Calculated properties

A V_Zr^× center (12-fold site) in Bi2GaZr6 in P-62m (calculated in a cell of 27 atoms) was studied in r2SCAN+SOC, where its DOS near EF (about ±0.4 eV) equals 0.679 states/eV per atom.

Within MACE-MPA-0 (machine-learned potential), a Rh_Zr center in monoclinic zirconium oxide in P21/c (1 out of 8) is found to have a substitution energy E_sub of 9.00 eV.

A Cu_Pb center (site 3 of 3) in Sn2Pb3S4Se in C2 (1 out of 15) was studied in N12 (remark: doubtful: it includes the strain energy of another functional's geometry), where its substitution energy E_sub equals 0.94 eV.

The (10-10) facet of Al3PdNb2 in P63/mmc (t_film = 9.0 Å) was studied in vdW-DF-C09, where its electron work function equals 3.86 eV.

Within rVV10, AlInTe3 in R3m is found to have a lowest zone-center optical phonon frequency (negative if imaginary) of -41.79 cm⁻¹.

Within HSE, an Ag_Ti^× center (next to 8 Al, 2 Ni and 2 Ti) in Al6AgNiTi4 in Imm2 (calculated in a cell of 24 atoms) is found to have a DOS near EF (about ±0.4 eV) of 0.489 states/eV per atom.

An ultrathin sheet of InSbGeTe4 in R3m (N = 2 layers) was studied in DFT-LDA (remark: doubtful: the gap is so narrow that the bands may be crossed or inverted), where its calculated smallest valence-to-conduction band gap at the same k-point equals 0.364 eV.

Al3NiCoIr in Amm2 was studied in SevenNet-l3i5 (machine-learned potential), where its volume per atom equals 12.6 Å^3/atom.

Within PET-OMat-S (machine-learned potential), a Sb_Ge center in Fe13Ge3 in Pm-3m (1 out of 6) is found to have a substitution energy E_sub of 0.85 eV.

AuAsO3 in C2/m was studied in HISS+SOC, where its calculated VBM–CBM gap equals 0.83 eV.

A Pb_In center (site 3 of 5) in SnIn12Ca3 in P4/mmm (1 out of 24) was studied in r2SCAN+rVV10, where its substitution energy E_sub equals 0.04 eV.

A Mo_Nb^× center (site 2 of 2) in MoNb2TaS8 in Pmm2 (vs. pure elements, 24 atoms/cell) was studied in OFR2 (remark: doubtful: it includes the strain energy of another functional's geometry), where its ΔEf equals 0.62 eV.

The (001) facet of MoTa2O6 in P42/mnm (t_film = 4.3 Å) was studied in HSE12s+SOC, where its surface formation energy equals 2.34 J m-2.

Within HSE, an Ag_Sn center in CdI2-type tin(IV) selenide (1 out of 9) is found to have a calculated largest gap near EF of 0.759 eV and a calculated energy separation between the highest filled and lowest empty states of 0.000 eV. When undoped SnSe2 (P-3m1) is measured, the band gap is 1.05 eV (approximate value).

Al2Ga3InN6 in P31m was studied in GGA-PBEsol, where its elastic tensor component C13 equals 97.30 GPa, its elastic tensor component C33 equals 347.9 GPa, its elastic tensor component C44 equals 86.73 GPa, its polycrystalline Poisson's ratio ν (Hill average) equals 0.269, its Vickers hardness (empirical model) equals 15.05 GPa and its longitudinal sound velocity vl (polycrystalline) equals 7.580 km s⁻¹.

Within GGA-PBEsol, a V_N^× center (site 1 of 3) in AlGa2N3 in Cc (vs. pure elements, 36 atoms/cell) is found to have a ΔEf of 4.76 eV.

A V_Zr^× center in MoZrO4 in Cmmm (vs. pure elements, 24 atoms/cell) was studied in DFT-LDA (remark: doubtful: it includes the strain energy of another functional's geometry), where its ΔEf equals 6.58 eV.

A Ca_Ba center (9-fold site) in Hf2Ba3O7 in I4/mmm (1 out of 6) was studied in GGA-PBEsol, where its substitution energy E_sub equals 0.27 eV.

Within DFT-LDA, CuRhIrSc3 in C2/m (remark: doubtful: it includes the strain energy of another functional's geometry) is found to have a formation energy referenced to the Cmmm phases of Sc3Ir2Cu and Sc3Rh2Cu of -3.959 meV per atom.

A neutral O interstitial in W2S3Se in Imm2 (24-atom cell) was studied in HISS+SOC, where its calculated largest gap near EF equals 0.782 eV and its calculated energy separation between the highest filled and lowest empty states equals 0.782 eV.

Ni7Pd3 in P-6m2 was studied in PBEsol+DMFT, where its long-time d-shell moment in the paramagnet (maximum over sites) equals 0.538 Bohr magnetons and its max. d-shell μ_inst equals 1.058 Bohr magnetons.

Within rev-vdW-DF2, PdSeS in P3m1 is found to have a DOS near EF (about ±0.2 eV) of 0.387 states/eV per atom and a mean Fermi speed of 4.935 10⁵ m/s.

PbBaI in R-3m was studied in r2SCAN+D3(BJ), where its volume per atom equals 43.8 Å^3/atom.

A V_Pd^× center in SnPdZr in P63/mmc (vs. pure elements, 36 atoms/cell) was studied in HSE (remark: doubtful: it includes the strain energy of another functional's geometry), where its ΔEf equals 1.91 eV.